Computed values

Ni4BC [P4/mmm], on the lattice of Ag4BC by PET-OMat-S (machine-learned potential) => lowest optical phonon at the zone centre (negative if imaginary) -283.0 cm⁻¹
SrLa2Hg3 [P4/mmm] by HSE => lowest optical phonon at the zone centre (negative if imaginary) 40.29 cm⁻¹
Si4C3Ge [P-43m], at 6 GPa by GGA-PBEsol (remark: metallic, and in good metals electrons carry most of the heat; the lattice part leaves out scattering by electrons, so may be too high) => lowest optical phonon at the zone centre (negative if imaginary) 195.5 cm⁻¹, mean lattice thermal conductivity at 300 K 78.23 W/(m K), mean lattice thermal conductivity at 300 K with a single isotope of each element 92.99 W/(m K)
BaSrZn2O2S2 [P3m1] by GGA-PBEsol => lowest optical phonon at the zone centre (negative if imaginary) 54.73 cm⁻¹, mean electronic relative permittivity 5.034, long-wavelength refractive index (mean over directions) 2.244, birefringence (extraordinary less ordinary index) -0.221
Y2SSe2 [R-3m], on the lattice of Bi2SSe2 by r2SCAN+D3(BJ) => lowest optical phonon at the zone centre (negative if imaginary) 54.28 cm⁻¹
full-Heusler LuPd2Sn, shear strain of +2.25% between the [001] and [110] directions by optPBE-vdW => lowest optical phonon at the zone centre (negative if imaginary) 71.49 cm⁻¹
AgCuSc2Se4 [I-42m] by r²SCAN => lowest optical phonon at the zone centre (negative if imaginary) 26.72 cm⁻¹
KBaAs [F-43m] by PET-OMat-S (machine-learned potential) => lowest optical phonon at the zone centre (negative if imaginary) 100.2 cm⁻¹